zinc-blende GeSi (F-43m), Ir on Si's site by DD-RSH-CAM => no-phonon line energy for electron trapping by the defect in charge state +1 0.59 eV
normal spinel magnesium aluminate, chlorine interstitial by r²SCAN with HSE06 band edges (remark: a lower state may be missing; not converged with the cell's size; the guest may have taken a host atom's site) => zero-phonon line for hole capture in charge state -1 3.80 eV, reorganization energy for hole capture by the q = -1 defect 1.52 eV, average phonon energy for hole capture in charge state -1 61 meV, S (Huang–Rhys, lower bound) for h⁺ capture at q = -1 24.9, classical activation barrier to radiationless hole capture at a centre of charge -1 0.85 eV, free-to-bound emission linewidth at room temperature (hole capture in charge state -1) 0.79 eV
Cu2O (copper(I) oxide) (#224), nickel-for-copper substitution by r²SCAN with HSE06 band edges (remark: this method missed its lab check on levels) => zero-phonon line for hole capture in charge state -1 1.68 eV, reorganization energy for hole capture by the q = -1 defect 0.07 eV, free-to-bound emission linewidth at room temperature (hole capture in charge state -1) 0.14 eV
t-zirconium dioxide, chromium interstitial by DD-RSH-CAM (remark: a lower state may be missing; this method missed its lab check on levels) => no-phonon line energy for electron trapping by the defect in charge state +4 4.77 eV, relaxation energy E_rel (electron capture, initial charge +4) 1.68 eV, mean phonon energy Eph for capture of an electron by the +4 charge state 52 meV, lower limit on the Huang–Rhys factor for electron capture by a center of charge +4 32.2, classical ΔEb for nonradiative electron capture at charge +4 1.41 eV, PL peak position for radiative electron capture by the +4 charge state 3.08 eV
zinc-blende aluminum phosphide, silicon interstitial by r²SCAN with HSE06 band edges (remark: a lower state may be missing; a charge may not be stable) => zero-phonon line for hole capture in charge state +1 1.41 eV, reorganization energy for hole capture by the q = +1 defect 0.76 eV, average phonon energy for hole capture in charge state +1 19 meV, S (Huang–Rhys, lower bound) for h⁺ capture at q = +1 39.4, classical activation barrier to radiationless hole capture at a centre of charge +1 0.14 eV, free-to-bound emission linewidth at room temperature (hole capture in charge state +1) 0.48 eV
2H-WSe2 (P63/mmc), Cd on W's site by DFT-HSE06 => no-phonon line energy for electron trapping by the defect in charge state 0 1.11 eV, relaxation energy E_rel (electron capture, initial charge 0) 0.07 eV, PL peak position for radiative electron capture by the 0 charge state 1.04 eV, emission linewidth at room temperature for electron capture by the 0 charge state 0.14 eV
zinc-blende GaAs (F-43m), C on Ga's site by DD-RSH-CAM (remark: this method missed its lab check on levels) => zero-phonon line for hole capture in charge state 0 1.02 eV, reorganization energy for hole capture by the q = 0 defect 0.19 eV, average phonon energy for hole capture in charge state 0 26 meV, S (Huang–Rhys, lower bound) for h⁺ capture at q = 0 7.3, classical activation barrier to radiationless hole capture at a centre of charge 0 0.88 eV, peak photon energy emitted if hole capture by the 0 charge state is radiative 0.82 eV
B-tantala (#15), scandium-for-tantalum substitution by DD-RSH-CAM => no-phonon line energy for electron trapping by the defect in charge state -1 3.59 eV, relaxation energy E_rel (electron capture, initial charge -1) 1.85 eV, mean phonon energy Eph for capture of an electron by the -1 charge state 53 meV, lower limit on the Huang–Rhys factor for electron capture by a center of charge -1 34.7, classical ΔEb for nonradiative electron capture at charge -1 0.41 eV, PL peak position for radiative electron capture by the -1 charge state 1.74 eV